Task: estimate the GGA-PBEsol result for Mo5B2Si [I4/mcm].
Answer: a-axis length 5.998 angstrom, unit-cell parameter c 11.02 angstrom, crystallographic density D_x 8.871 g cm⁻³, ⟨d_NN⟩ 2.290 angstrom, smallest first-neighbour distance of boron 2.063 angstrom and distance from boron to the furthest atom in its first coordination sphere 2.384 angstrom
Measurements on Mo5B2Si (I4/mcm) find a = 5.998, c = 11.027 Å (tetragonal) and a density of 8.81 g/cm³ (T2).

Q: What does GGA-PBEsol give for Bi4P2Te5Se [P3m1] (-1% biaxial strain in the (10-10) plane)?
A: The V/N is 28.6 Å3/atom.

Task: estimate the GGA-PBE result for Ti5C2N3 [I4/mmm] (+3% uniaxial strain along [001], other dimensions held).
Answer: density of states within about 0.2 eV of the Fermi energy 0.369 states/eV per atom, E(ε) − E(0) 13.38 meV/atom and uniaxial stress σ (positive in tension) 13.94 GPa

Task: estimate the optB88-vdW result for In4B4As3Sb5 [Pmm2].
Answer: density of states within about 0.4 eV of the Fermi energy 0.160 states/eV per atom

Q: What does GGA-PBEsol give for FePd [P6_3/mmc]?
A: The density of states within about 0.2 eV of the Fermi energy is 0.768 states/eV per atom, the mean carrier speed at the Fermi energy is 3.778 10⁵ m/s, the electron spin polarization in an energy window around E_F is -62.90 % and the maximum spin magnetic moment on a single atom is 2.852 μB.
Measurements on FePd (CuAu (L1_0) type, ordered, P4/mmm) find an ordered moment of 2.9 μB (for Fe, extrapolated to 0 K, neutron diffraction and magnetization).

Q: What does GGA-PBEsol give for BaPbCl6 [R-3m]?
A: The V/N is 28.1 Å3/atom.

Q: What does r²SCAN give for HfZr3Se8 [C2/m] (-1.2% uniaxial strain along [100])?
A: The E(ε) − E(0) is 0.806 meV/atom and the uniaxial stress σ (positive in tension) is -0.779 GPa.

Task: estimate the r²SCAN result for Sr2HgB2O6 [R-3m].
Answer: V/N 13.2 Å3/atom